DFT results

Task: estimate the r2SCAN + spin-orbit coupling result for holes in NaCaSiO3(OH) in P2_1 (remark: The holes are so heavy that they may hop rather than move in bands, which the calculation assumes).
Answer: highest power factor over relaxation time (300 K) 14 ×10¹⁰ W/(m K² s), highest power factor over relaxation time (600 K) 17 ×10¹⁰ W/(m K² s) and highest power factor over relaxation time (900 K) 16 ×10¹⁰ W/(m K² s)

Task: estimate the r2SCAN+rVV10 result for WMoSe3S in P-6m2 (remark: without LO-TO splitting).
Answer: top optical phonon 423 cm-1

Q: What does r2SCAN+U and HSE06 give for Co3Fe(PO4)4 in Pm (remark: signs depend on the cell's orientation)?
A: The piezoelectric stress coefficient (e11) is 0.15 C/m², the piezoelectric stress coefficient (e12) is 0.00 C/m², the piezoelectric stress coefficient (e13) is 0.01 C/m², the piezoelectric stress coefficient (e15) is 0.08 C/m², the piezoelectric stress coefficient (e24) is -0.10 C/m² and the piezoelectric stress coefficient (e26) is -0.06 C/m².

Q: What does DFT (r2SCAN) give for BiCu2O2(AsO4) in Pnma?
A: The rms displacement at 298 K (Bi, a) is 0.081 Å, the rms displacement at 298 K (Bi, b) is 0.088 Å, the rms displacement at 298 K (Bi, c) is 0.083 Å, the rms displacement at 298 K (Cu, a) is 0.089 Å, the rms displacement at 298 K (Cu, b) is 0.071 Å and the rms displacement at 298 K (Cu, c) is 0.093 Å.